First-principles data

crystal & functional & remark & result \\
\hline
Pt(110)-(1×2), with missing rows & r2SCAN+rVV10 & the slab's magnetism may be an artefact & work function 5.51 eV \\
single adsorbed copper atom on (111)-oriented iridium strained 1.5% in biaxial tension & transition-state theory on PBEsol with r2SCAN+rVV10's prefactor & not checked against measurements; only a scale, as the barrier is under 3 kT & rate per path of hopping in the easiest direction (400 °C) 1.3e+11 s⁻¹ \\
one W atom adsorbed on O-covered TiN(111) (1 ML O at the positions of the next N plane) & rev-vdW-DF2 & the same calculation in r2SCAN+rVV10 missed its lab check on barriers; an idealized termination & hopping diffusion barrier in the easiest direction 1.424 eV \\
the reaction CH3CCHC* → CH2CCHC* + H* on Ru(10-15) & rev-vdW-DF2 & this method missed its lab check & activation barrier from the adsorbed reactant 0.46 eV \\